Simulation summary

| formula | space group | case | theory | remark | surface energy [J/m²] |
|---|---|---|---|---|---|
| Cu2ZnSiS3Se | Cm | (010) surface, 7.4 Å film | HSE06 | - | 0.47 |
| HfPd2Au | P4/mmm | (110) surface, 9.7 Å film | BLYP | doubtful: it includes the strain energy of another functional's geometry | 0.71 |
| ordered InP<sub>0.25</sub>As<sub>0.75</sub> | Pmn2<sub>1</sub>, No. 31 | (100) facet, slab thickness = 8.5 Å | r2SCAN | - | 0.61 |
| LiMoOsAl | F-43m, No. 216 | (110) facet, slab thickness = 6.4 Å | HSEsol | doubtful: it includes the strain energy of another functional's geometry | 2.81 |
| VRh<sub>3</sub>Ga<sub>2</sub> | P4/mmm, No. 123 | (110) facet, slab thickness = 4.0 Å | HSE06 | doubtful: it includes the strain energy of another functional's geometry | 1.99 |
| CaScCu<sub>2</sub>Ga<sub>2</sub> | P-3m1, No. 164 | (11-20) facet, slab thickness = 4.3 Å | r2SCAN+D3(BJ)-ATM | - | 1.55 |
| Cu<sub>2</sub>CdSiS<sub>4</sub> | I-42m, No. 121 | (100) facet, slab thickness = 10.8 Å | HISS | doubtful: it includes the strain energy of another functional's geometry | 0.90 |
| LiFeSi2O6 | C2/c | (001) surface, 9.9 Å film | rigid-ion Morse (force field) | not the ground state | 2.29 |